First-principles data

GaN:Li,Nb (4.17 and 4.17 cat%, respectively), layered hexagonal structure with the layers fixed flat (cell and ions relaxed to zero stress, single Ga44Li2Nb2N48 SQS cell) was studied in r²SCAN (remark: not checked against measurements), where its energy relative to the wurtzite phase equals 388.9 meV per formula unit.

zinc blende AlN with Be on 12.5% of the cation sites and Hf on 12.5% of the cation sites (stress-free, one quasi-random Al36Be6Hf6N48 cell) was studied in HSE06 on r2SCAN+rVV10 geometries (remark: not checked against measurements), where its energy relative to the wurtzite phase equals 49.6 meV per formula unit.

Within r²SCAN, Mg+W co-substituted rocksalt GaN (cation-site fractions: 6.25% Mg, 2.08% W) (cell and ions relaxed to zero stress, single Ga44Mg3WN48 SQS cell) (remark: the same calculation in r2SCAN+rVV10 missed its lab check) is found to have an energy relative to the wurtzite phase of 813.7 meV per formula unit.

rock salt Al0.67Sc0.33N with C on 2.08% of the anion sites and O on 2.08% of the anion sites (cell and ions relaxed to zero stress, single Al32Sc16CN46O SQS cell) was studied in HSE06 on r2SCAN+rVV10 geometries (remark: the same calculation in r2SCAN+rVV10 missed its lab check), where its energy relative to the wurtzite phase equals 116.5 meV per formula unit.

rock salt GaN with Be on 25% of the cation sites and Si on 25% of the cation sites (stress-free, one quasi-random Ga24Be12Si12N48 cell) was studied in PBEsol (remark: the same calculation in r2SCAN+rVV10 missed its lab check), where its energy relative to the wurtzite phase equals 777.7 meV per formula unit.

Within HSE06 on r2SCAN+rVV10 geometries, rock salt AlN with Ca on 12.5% of the cation sites and Sn on 12.5% of the cation sites (stress-free, one quasi-random Al36Ca6Sn6N48 cell) (remark: the same calculation in r2SCAN+rVV10 missed its lab check) is found to have an energy relative to the wurtzite phase of 358.8 meV per formula unit.

layered hexagonal (held flat) Zn0.67Mg0.33O with Si on 4.17% of the cation sites and compensating vacancies on 4.17% of the cation sites (stress-free, one quasi-random Zn28Mg16Si2O48 cell) was studied in r2SCAN+rVV10 (remark: not checked against measurements), where its energy relative to the wurtzite phase equals 25.9 meV per formula unit.

GaN:Sr,Sn (16.7 and 16.7 cat%, respectively), layered hexagonal structure with the layers fixed flat (cell and ions relaxed to zero stress, single Ga32Sr8Sn8N48 SQS cell) was studied in r2SCAN+rVV10 (remark: not checked against measurements), where its energy relative to the wurtzite phase equals 363.7 meV per formula unit.

Within r²SCAN, AlN:B,Y (8.33 and 8.33 cat%, respectively), layered hexagonal structure with the layers fixed flat (cell and ions relaxed to zero stress, single Al40B4Y4N48 SQS cell) (remark: not checked against measurements) is found to have an energy relative to the wurtzite phase of 278.2 meV per formula unit.

planar-constrained hexagonal h-ZnO doped with Hf on 2.08% of cation sites and charge-balanced by 2.08% cation vacancies (cell and ions relaxed to zero stress, single Zn46HfO48 SQS cell) was studied in HSE06 on r2SCAN+rVV10 geometries (remark: not checked against measurements), where its energy relative to the wurtzite phase equals 97.3 meV per formula unit.

GaN:Zn,W (37.5 and 12.5 cat%, respectively), layered hexagonal structure with the layers fixed flat (cell and ions relaxed to zero stress, single Ga24Zn18W6N48 SQS cell) was studied in r²SCAN (remark: not checked against measurements; a structure has almost no gap, so the k-mesh may be too coarse; an electronic state is unsure), where its energy relative to the wurtzite phase equals 225.9 meV per formula unit.

rock salt Al0.67Sc0.33N with Zn on 8.33% of the cation sites and Ti on 8.33% of the cation sites (stress-free, one quasi-random Al24Sc16Ti4Zn4N48 cell) was studied in PBEsol (remark: the same calculation in r2SCAN+rVV10 missed its lab check), where its energy relative to the wurtzite phase equals -8.0 meV per formula unit.

Within r2SCAN+rVV10, Mg+W co-substituted rocksalt GaN (cation-site fractions: 25% Mg, 8.33% W) (cell and ions relaxed to zero stress, single Ga32Mg12W4N48 SQS cell) (remark: this method missed its lab check) is found to have an energy relative to the wurtzite phase of 391.0 meV per formula unit.

Within LDA, Mg-substituted ZnS in the layered hexagonal phase, kept flat, with Mg at 16.7% cation-site occupancy (cell and ions relaxed to zero stress, single Zn40Mg8S48 SQS cell) (remark: not checked against measurements) is found to have an energy relative to the wurtzite phase of 303.0 meV per formula unit.

(Si, C)-codoped zb-Al0.67Sc0.33N (Si on 4.17% of cation sites, C on 4.17% of anion sites) (cell and ions relaxed to zero stress, single Al30Sc16Si2C2N46 SQS cell) was studied in r²SCAN (remark: not checked against measurements), where its energy relative to the wurtzite phase equals 101.2 meV per formula unit.

Within HSE06 on r2SCAN+rVV10 geometries, Zn/O co-substituted B1-Al0.67Sc0.33N (Zn on 4.17% of cation sites, O on 4.17% of anion sites) (cell and ions relaxed to zero stress, single Al30Sc16Zn2N46O2 SQS cell) (remark: the same calculation in r2SCAN+rVV10 missed its lab check) is found to have an energy relative to the wurtzite phase of 131.4 meV per formula unit.

Within PBEsol, rs-AlN doped with 12.5 cat.% Mg and compensated by V_N on 4.17% of the N sites (cell and ions relaxed to zero stress, single Al42Mg6N46 SQS cell) (remark: the same calculation in r2SCAN+rVV10 missed its lab check) is found to have an energy relative to the wurtzite phase of 123.8 meV per formula unit.

Within LDA, Be-doped zinc-blende Zn0.67Mg0.33O (4.17% of cations replaced) (cell and ions relaxed to zero stress, single Zn30Mg16Be2O48 SQS cell) (remark: not checked against measurements) is found to have an energy relative to the wurtzite phase of 20.0 meV per formula unit.

Within HSE06 on r2SCAN+rVV10 geometries, planar-constrained hexagonal h-ZnO doped with Ga on 4.17% of cation sites and charge-balanced by 2.08% cation vacancies (cell and ions relaxed to zero stress, single Zn45Ga2O48 SQS cell) (remark: not checked against measurements) is found to have an energy relative to the wurtzite phase of 116.2 meV per formula unit.

rock salt Al0.75Sc0.25N with P on 4.17% of the anion sites (cell and ions relaxed to zero stress, single Al36Sc12P2N46 SQS cell) was studied in LDA (remark: the same calculation in r2SCAN+rVV10 missed its lab check), where its energy relative to the wurtzite phase equals 137.4 meV per formula unit.

zinc-blende-type AlN alloyed with Be and Si at cation fractions of 16.7% and 16.7%, respectively (cell and ions relaxed to zero stress, single Al32Be8Si8N48 SQS cell) was studied in r2SCAN+rVV10 (remark: not checked against measurements), where its energy relative to the wurtzite phase equals 10.0 meV per formula unit.